First-principles data

| Crystal | Space group | Case | Method | Result |
|---|---|---|---|---|
| CaAl2O(BO3)2 | R-3c | Ca migration by the interstitial mechanism, charge: 2, path: the easiest | HSE06 on a learned potential's paths | migration barrier 1.10 eV |
| Hf2TeS6 | C2/m | Sb on Te's site, in the growth that favours it most | r²SCAN+rVV10 with HSE06 band edges | formation energy with Fermi level in mid gap -0.27 eV |
| (101)-oriented CaMg3SiN4 surface | I41/a, no. 88 | top layer Mg, then Mg (out of MgN), MgN, N (out of MgN) and CaMg | DFT-r2SCAN | outer atoms move out from slab middle (Mg) -0.34 Å |
| potassium protactinium tin sulfide K3PaSn2S6 | C2/m, no. 12 | K-on-Sn antisite defect | DD-RSH-CAM | transition level above valence band (0/-1) 0.02 eV; transition level below conduction band (0/-1) 2.63 eV |